DFT results

- triclinic Al7BeMgLi3Sb4Te8 (P1): r2SCAN+rVV10 average volume per atom 29.1 Å³ per atom
- (001)-oriented tetragonal Al2Re10W3V5 surface (I4/mmm): r2SCAN surface energy σ 3.52 J/m2
- orthorhombic Al2Si2O7 (Pnma): r2SCAN K0 60 GPa
- (113)-oriented orthorhombic AlGa2Co surface (Cmcm): r2SCAN surface energy σ 1.30 J/m2